{"compound": "FeIrLaSn₂", "space_group": "I-4m2, tetragonal", "method": "MS-PBEl", "remark": "not the ground state", "net magnetic moment μ [μB per atom]": 0.51}
{"compound": "NbO₆Ta₃", "space_group": "P-1, triclinic", "system": "-1.2% uniaxial strain along [100]", "method": "r2SCAN", "average volume per atom [Å³/atom]": 13.6}
{"compound": "BHfRh₃", "space_group": "Pm-3m, cubic", "method": "CHGNet 0.3.0 (machine-learned potential)", "Voigt–Reuss–Hill shear modulus [GPa]": 40.80, "VRH Young's modulus [GPa]": 115.3, "C11 [GPa]": 311.9, "C12 [GPa]": 177.6, "C44 [GPa]": 28.89, "Poisson's ratio (Hill)": 0.413}
{"compound": "Cl₆GeSr", "space_group": "Fm-3m, cubic", "method": "PBEsol+D3(BJ)-ATM", "remark": "doubtful", "directionally averaged hole effective mass (harmonic mean) [m0]": 2.027}